## YSi2TaO8 (I-4m2), +4.5% shear, axes [001] and [110]
PBEsol results
lowest zone-centre optic mode frequency (negative when imaginary): 111.5 cm-1
average electronic part of the relative permittivity: 4.195
direction-averaged n(0): 2.048

## HfTi3Se8 (Cm)
GFN1-xTB (tight binding) results
lowest zone-centre optic mode frequency (negative when imaginary): -58.47 cm-1